Calculated properties

We ran r2SCAN on HSE06 geometries on chromium incorporated on the lanthanum sublattice (Cr_La) in hexagonal lanthanum oxide (charge 0, spin 3/2, about Cs symmetry, nucleus: Cr with 4 O at 1.86 to 1.94 Å, part of the defect and with the most spin) (remark: transition-metal guests' couplings missed their lab check; the orbital term is left out, and may be large; in a test radical the isotropic part was over 25% off the all-electron value) and found that its isotropic ⁵³Cr hyperfine coupling a is 24.5 MHz and its axial ⁵³Cr hyperfine coupling b (A∥ = a + 2b) is 0.78 MHz.